Simulation summary

compound, symmetry, method, remark, ΔE_mix vs. Pm In3GaTeSeS2 and Pm Al3GaTeSeS2 [meV/atom]
monoclinic ordered Al0.5In0.25Ga0.25Te0.25Se0.25S0.5, "Pm, No. 6", AM05, doubtful: the cell and its end members may not have kept one structure, 5.184